r2SCAN meta-GGA predicts that tetragonal As4 Cd1 Ge2 Mg1 (space group I-4) has a calculated density of 4.84 g/cm^3, a formation energy with respect to competing phases of 3 meV per atom and a cohesive energy of 3.01 eV per atom. r2SCAN meta-GGA predicts that α-Mg2C3 has a calculated density of 2.24 g/cm^3, a formation energy with respect to competing phases of 59 meV per atom and a cohesive energy of 5.19 eV per atom. As measured, it has a density of 2.204 g/cm³ (X-ray). r2SCAN meta-GGA gives triclinic Ba1 P10 Si7 (space group P1) a calculated density of 2.88 g/cm^3, a formation energy with respect to competing phases of -41 meV per atom and a cohesive energy of 4.19 eV per atom. r2SCAN meta-GGA gives trigonal C1 O2 Zr6 (space group P-31m) a calculated density of 6.71 g/cm^3, a formation energy with respect to competing phases of 71 meV per atom, a cohesive energy of 6.79 eV per atom and an electronic DOS g(EF) of 0.82 per eV per atom. r²SCAN+rVV10 predicts that half-Heusler TiNiSn has a calculated density of 7.34 g/cm^3, a formation energy with respect to competing phases of -135 meV per atom and a cohesive energy of 5.03 eV per atom. Experimentally, it has a density of 7.14 g/cm³ (AgAsMg type, powder, X-ray density). r2SCAN meta-GGA gives monoclinic La3 P2 Te1 (space group C2/m) a calculated density of 5.62 g/cm^3, a formation energy with respect to competing phases of 22 meV per atom, a cohesive energy of 5.35 eV per atom and an electronic DOS g(EF) of 0.35 per eV per atom. DFT (PBEsol) gives Y3Ru (space group Pnma) a calculated density of 5.94 g/cm^3, a formation energy with respect to competing phases of -14 meV per atom and an electronic DOS g(EF) of 0.71 per eV per atom. HSEsol gives Tl2Se (space group P-3m1) a calculated density of 8.62 g/cm^3 and a formation energy with respect to competing phases of 9 meV per atom. In experiments on Tl2Se (tetragonal, P4/n), the density is 9.05 g/cm³. r²SCAN+rVV10 gives triclinic Cs2 Li2 O4 Ti1 (space group P-1) a calculated density of 4.34 g/cm^3, a formation energy with respect to competing phases of -17 meV per atom and a cohesive energy of 4.82 eV per atom. r2SCAN meta-GGA gives rhombohedral Cd1 Li2 S8 Sn3 (space group R-3m) (without spin polarization) a calculated density of 3.98 g/cm^3 and a cohesive energy of 3.45 eV per atom. r²SCAN+rVV10 predicts that In2Sb2C4N2H16S7 (space group C2/c) has a calculated density of 2.80 g/cm^3, a formation energy with respect to competing phases of 39 meV per atom and a cohesive energy of 3.67 eV per atom. r2SCAN meta-GGA gives orthorhombic Mo2 Re1 V1 (space group Immm) a calculated density of 12.08 g/cm^3, a formation energy with respect to competing phases of 42 meV per atom, a cohesive energy of 6.05 eV per atom and an electronic DOS g(EF) of 0.51 per eV per atom. r²SCAN+rVV10 predicts that CdBeTe2 (space group Pna21) has a calculated density of 5.63 g/cm^3, a formation energy with respect to competing phases of 18 meV per atom and a cohesive energy of 3.03 eV per atom. r2SCAN meta-GGA gives orthorhombic As1 Mg1 P1 Si1 (space group I2_12_12_1) a calculated density of 2.98 g/cm^3, a formation energy with respect to competing phases of 5 meV per atom and a cohesive energy of 3.63 eV per atom. r2SCAN meta-GGA gives tetragonal Ag2 Si1 Te4 Zn1 (space group I-4) a calculated density of 5.67 g/cm^3 and a formation energy with respect to competing phases of -6 meV per atom. vdW-DF3-opt2 gives monoclinic Bi1 Cu1 O2 (space group P2_1/m) a calculated density of 7.76 g/cm^3 and a formation energy with respect to competing phases of 16 meV per atom. r²SCAN+rVV10 predicts that calcium-ferrite-type CaGa2O4 (space group Pnma) has a calculated density of 5.66 g/cm^3, a formation energy with respect to competing phases of -27 meV per atom and a cohesive energy of 5.31 eV per atom. r²SCAN+rVV10 gives In2GeSe (space group I-42d) a calculated density of 5.42 g/cm^3, a formation energy with respect to competing phases of 13 meV per atom and a cohesive energy of 3.32 eV per atom. r2SCAN meta-GGA gives orthorhombic Ba1 Cd2 Pd1 (space group Cmcm) a calculated density of 7.31 g/cm^3, a formation energy with respect to competing phases of -22 meV per atom and an electronic DOS g(EF) of 0.51 per eV per atom. r2SCAN meta-GGA gives tetragonal Cl2 Cu3 O4 Sr2 (space group I4/mmm) a calculated density of 4.40 g/cm^3, a formation energy with respect to competing phases of 23 meV per atom and a cohesive energy of 4.43 eV per atom. r²SCAN+rVV10 gives rhombohedral Bi3 Se4 (space group R-3m) a calculated density of 7.67 g/cm^3, a formation energy with respect to competing phases of 75 meV per atom, a cohesive energy of 2.96 eV per atom and an electronic DOS g(EF) of 0.373 per eV per atom. r2SCAN meta-GGA predicts that orthorhombic Ag1 Sb1 Te1 (space group Pnma) has a calculated density of 5.93 g/cm^3, a formation energy with respect to competing phases of 26 meV per atom and a cohesive energy of 2.62 eV per atom. r2SCAN meta-GGA predicts that monoclinic Li3 O6 Sb1 Zn2 (space group C2/m) has a calculated density of 5.31 g/cm^3, a formation energy with respect to competing phases of 12 meV per atom and a cohesive energy of 4.13 eV per atom. r²SCAN+U gives rhombohedral Cu1 Gd1 O2 (space group R-3m) a calculated density of 6.54 g/cm^3 and a formation energy with respect to competing phases of 19 meV per atom. r2SCAN meta-GGA gives cubic Bi1 Pt1 S1 (space group P2_13) a calculated density of 11.28 g/cm^3, a formation energy with respect to competing phases of 58 meV per atom, a cohesive energy of 3.98 eV per atom and an electronic DOS g(EF) of 0.48 per eV per atom. r2SCAN meta-GGA gives monoclinic Ca2 O17 P6 (space group P2_1) a calculated density of 2.84 g/cm^3, a formation energy with respect to competing phases of 13 meV per atom and a cohesive energy of 5.46 eV per atom. r2SCAN meta-GGA predicts that trigonal Al4 Fe2 O9 (space group P-3c1) has a calculated density of 4.45 g/cm^3, a formation energy with respect to competing phases of 56 meV per atom and a cohesive energy of 6.00 eV per atom. r2SCAN meta-GGA gives rhombohedral Fe2 Mg1 O6 Pd1 (space group R3) a calculated density of 5.48 g/cm^3, a formation energy with respect to competing phases of 51 meV per atom and a cohesive energy of 4.77 eV per atom. r2SCAN meta-GGA gives HfNb3C4 (space group Pm-3m) a calculated density of 9.10 g/cm^3, a formation energy with respect to competing phases of 12 meV per atom, a cohesive energy of 7.76 eV per atom and an electronic DOS g(EF) of 0.31 per eV per atom. r²SCAN+rVV10 predicts that rhombohedral Bi2 S2 Te1 (space group R-3m) has a calculated density of 7.00 g/cm^3, a formation energy with respect to competing phases of 87 meV per atom and a cohesive energy of 3.06 eV per atom. r2SCAN meta-GGA predicts that orthorhombic Ni1 Sb1 Zr1 (space group Pnma) has a calculated density of 8.45 g/cm^3, a formation energy with respect to competing phases of 42 meV per atom, a cohesive energy of 4.98 eV per atom and an electronic DOS g(EF) of 0.48 per eV per atom. r2SCAN meta-GGA gives zircon-type ScAsO4 a calculated density of 4.41 g/cm^3, a formation energy with respect to competing phases of -117 meV per atom and a cohesive energy of 5.51 eV per atom.